DFT-PBE run on wurtzite ZnO in P63mc, +5.4% shear strain between [1-100] and [0001] finished: E_strain = 4.157 meV per atom, stress in shear = 1.983 GPa
DFT-PBE run on w-boron nitride in P6_3mc, no. 186, under biaxial strain of +1.5% in the (0001) plane finished: E_strain = 8.178 meV per atom, average in-plane stress (tensile positive) = 14.66 GPa
DFT-PBE run on ordered TiSe1.5S0.5, 2D sheet, +3% in-plane biaxial strain finished: E_strain = 18.10 meV per atom, average in-plane stress σ2D (+ tensile, − compressive) = 2.667 N/m
PET-OMat-S (machine-learned potential) run on tetragonal La4310 in I4/mmm, no. 139, under biaxial strain of -0.8% in the (001) plane finished: E_strain = 1.522 meV per atom, average in-plane stress (tensile positive) = -2.496 GPa
DFT-PBEsol run on M′-neodymium tantalate, under biaxial strain of +2% in the (010) plane (remark: doubtful) finished: E_strain = 17.46 meV per atom
DFT-PBEsol run on hexagonal Zr3Fe4Sb2 in P-62m, no. 189, +1.5% strain applied along the [11-20] axis finished: E_strain = 1.735 meV per atom, stress along the uniaxial loading direction (positive for tension) = 2.320 GPa
DFT-PBE run on tetragonal Ga2NP in P-4m2, no. 115, -2.4% strain applied along the [100] axis finished: E_strain = 5.174 meV per atom, stress along the uniaxial loading direction (positive for tension) = -4.405 GPa
DFT-PBEsol run on rhombohedral RbYS2 in R-3m, no. 166, under biaxial strain of -1% in the (11-20) plane finished: E_strain = 1.658 meV per atom, average in-plane stress (tensile positive) = -1.028 GPa
PET-MAD-S 1.6 (machine-learned potential) run on monoclinic SnPSe3 in P2_1/c, no. 14, -2% strain applied along the [100] axis finished: E_strain = 1.563 meV per atom, stress along the uniaxial loading direction (positive for tension) = -0.942 GPa
DFT-PBEsol run on LaYO3 in P-3m1, -1.5% biaxial strain in the (0001) plane finished: E_strain = 5.670 meV per atom, average in-plane stress (tensile positive) = -4.084 GPa
MACE-MPA-0+D3(BJ) (machine-learned potential) run on Sc2InAl2N5 in I4/mmm, -1% uniaxial strain along [001] finished: E_strain = 1.128 meV per atom, stress along the uniaxial loading direction (positive for tension) = -3.514 GPa
DFT-PBEsol run on antiperovskite Ca3SbN, -1% strain applied along the [110] axis finished: E_strain = 0.875 meV per atom, stress along the uniaxial loading direction (positive for tension) = -1.273 GPa